compound  space group  case  method  mean radial displacement of the defect's first coordination shell (positive outward) [Å]  maximum host-atom displacement Δr_max [Å]
ordered W0.5Mo0.5GeSi  #99  neutral germanium vacancy (next to 1 Mo, 5 Si and 4 W), calculated in a cell of 24 atoms  r²SCAN  -0.052  0.221
C5 Ge1 Si6  #8  neutral silicon antisite on the carbon site (site 5 of 5), calculated in a cell of 24 atoms  PBE  0.232  0.258
Al3 N6 Sc2 Y1  #12  neutral yttrium antisite on the scandium site, calculated in a cell of 36 atoms  PBEsol  0.075  0.185
Pt3 Se5 Te1  #8  neutral tellurium antisite on the selenium site (site 3 of 5), calculated in a cell of 27 atoms  PBE+D3(BJ)  0.045  0.057
Al1 As4 In5 P2  #6  neutral indium vacancy (site 4 of 5), calculated in a cell of 24 atoms  PBE  -0.237  0.306
ordered AlP0.5Sb0.375As0.125  #160  neutral aluminum antisite on the phosphorus site (site 2 of 2), calculated in a cell of 32 atoms  PBEsol  0.074  0.153
ordered Si0.5Ge0.5  #26  neutral germanium antisite on the silicon site (next to 3 Ge and 1 Si), calculated in a cell of 24 atoms  PBE  0.045  0.051
Li1 Mg1 Pt1 Sn1  #216  neutral lithium vacancy, calculated in a cell of 32 atoms  PBEsol  -0.096  0.143